Computed values

With detailed balance with unit sticking on optB88-vdW//rev-vdW-DF2, we obtain for AlHCl2 adsorbed on Al/Cu-terminated θ-CuAl2 (101) slab (remark: the same calculation in rev-vdW-DF2 missed its lab check on binding energies) a log₁₀ of the desorption rate coefficient in s⁻¹ at 200 °C of 2.3, a log₁₀ of the desorption rate coefficient in s⁻¹ at 300 °C of 4.8 and a log₁₀ of the desorption rate coefficient in s⁻¹ at 400 °C of 6.5.
With detailed balance with unit sticking on RPBE//rev-vdW-DF2, we obtain for N2_ads on iridium (100) (remark: the same calculation in rev-vdW-DF2 missed its lab check on binding energies) a log₁₀ of the desorption rate coefficient in s⁻¹ at 200 °C of 12.9, a log₁₀ of the desorption rate coefficient in s⁻¹ at 300 °C of 13.2 and a log₁₀ of the desorption rate coefficient in s⁻¹ at 400 °C of 13.5.
With detailed balance with unit sticking on r²SCAN+rVV10//rev-vdW-DF2, we obtain for cyclic CH2CH2CH2CH2CH2 adsorbed on Al-terminated Ni2Al3(10-11) (remark: the same calculation in rev-vdW-DF2 missed its lab check on binding energies) a log₁₀ of the desorption rate coefficient in s⁻¹ at 200 °C of 11.5, a log₁₀ of the desorption rate coefficient in s⁻¹ at 300 °C of 12.1 and a log₁₀ of the desorption rate coefficient in s⁻¹ at 400 °C of 12.5.
Calculations on (CH3)2NNH2_ads on cobalt (0001) with detailed balance with unit sticking on rev-vdW-DF2 (remark: this method missed its lab check on binding energies) yield a log₁₀ of the desorption rate coefficient in s⁻¹ at 200 °C of 4.5, a log₁₀ of the desorption rate coefficient in s⁻¹ at 300 °C of 6.8 and a log₁₀ of the desorption rate coefficient in s⁻¹ at 400 °C of 8.3.
Calculations on NH3_ads on rhodium (100) with detailed balance with unit sticking on r²SCAN+rVV10//rev-vdW-DF2 (remark: the same calculation in rev-vdW-DF2 missed its lab check on binding energies) yield a log₁₀ of the desorption rate coefficient in s⁻¹ at 200 °C of 2.2, a log₁₀ of the desorption rate coefficient in s⁻¹ at 300 °C of 4.3 and a log₁₀ of the desorption rate coefficient in s⁻¹ at 400 °C of 5.8.
With detailed balance with unit sticking on r²SCAN+rVV10//rev-vdW-DF2, we obtain for (CH3)3CNH2 adsorbed on the Hf/N-terminated HfN(100) surface (remark: the same calculation in rev-vdW-DF2 missed its lab check on binding energies) a log₁₀ of the desorption rate coefficient in s⁻¹ at 200 °C of 2.3, a log₁₀ of the desorption rate coefficient in s⁻¹ at 300 °C of 4.8 and a log₁₀ of the desorption rate coefficient in s⁻¹ at 400 °C of 6.5.
With detailed balance with unit sticking on rev-vdW-DF2, we obtain for cyclo[CH2CH2CH2CH2CHCH] adsorbed on Mo/Si-terminated tetragonal MoSi2(110) (remark: this method missed its lab check on binding energies) a log₁₀ of the desorption rate coefficient in s⁻¹ at 200 °C of 3.9, a log₁₀ of the desorption rate coefficient in s⁻¹ at 300 °C of 6.4 and a log₁₀ of the desorption rate coefficient in s⁻¹ at 400 °C of 8.1.
Calculations on Al(Me-amd)(CH3)2/CoAl(110) (Al/Co termination) (Me-amd: N,N'-dimethylacetamidinate) with detailed balance with unit sticking on rev-vdW-DF2 (remark: this method missed its lab check on binding energies; a bond is so stretched that an adsorbate may be little more than its pieces) yield a log₁₀ of the desorption rate coefficient in s⁻¹ at 200 °C of -0.8 and a log₁₀ of the desorption rate coefficient in s⁻¹ at 300 °C of 2.8.
Calculations on Al(CH3CH(CH2)CH3)2Cl adsorbed on Al-terminated D023-ZrAl3(110) with detailed balance with unit sticking on r²SCAN+rVV10//rev-vdW-DF2 (remark: the same calculation in rev-vdW-DF2 missed its lab check on binding energies; some starts fell apart, so it may be short-lived) yield a log₁₀ of the desorption rate coefficient in s⁻¹ at 200 °C of 0.7, a log₁₀ of the desorption rate coefficient in s⁻¹ at 300 °C of 3.8 and a log₁₀ of the desorption rate coefficient in s⁻¹ at 400 °C of 6.0.
Calculations on AlCl2I on η2-CuAl(001) with mixed Al/Cu termination (cell axes ordered b < c < a) with detailed balance with unit sticking on optB88-vdW//rev-vdW-DF2 (remark: the same calculation in rev-vdW-DF2 missed its lab check on binding energies) yield a log₁₀ of the desorption rate coefficient in s⁻¹ at 200 °C of -7.2, a log₁₀ of the desorption rate coefficient in s⁻¹ at 300 °C of -2.9 and a log₁₀ of the desorption rate coefficient in s⁻¹ at 400 °C of 0.0.
Calculations on SiI3N(C(CH3)(NCH(CH3)2))(CH(CH3)2) adsorbed on Ni/Si-terminated NiSi(010) (axes b < a < c) with detailed balance with unit sticking on r²SCAN+rVV10//rev-vdW-DF2 (remark: the same calculation in rev-vdW-DF2 missed its lab check on binding energies; the surface itself rearranges; a lower, chelated state may have been missed) yield a log₁₀ of the desorption rate coefficient in s⁻¹ at 200 °C of 8.4, a log₁₀ of the desorption rate coefficient in s⁻¹ at 300 °C of 10.1 and a log₁₀ of the desorption rate coefficient in s⁻¹ at 400 °C of 11.3.
Calculations on Ni(CH2CHCH2)Cp adsorbed on Al-terminated NiAl(100) with detailed balance with unit sticking on r²SCAN+rVV10//rev-vdW-DF2 (remark: the same calculation in rev-vdW-DF2 missed its lab check on binding energies) yield a log₁₀ of the desorption rate coefficient in s⁻¹ at 200 °C of -23.5, a log₁₀ of the desorption rate coefficient in s⁻¹ at 300 °C of -16.1 and a log₁₀ of the desorption rate coefficient in s⁻¹ at 400 °C of -11.0.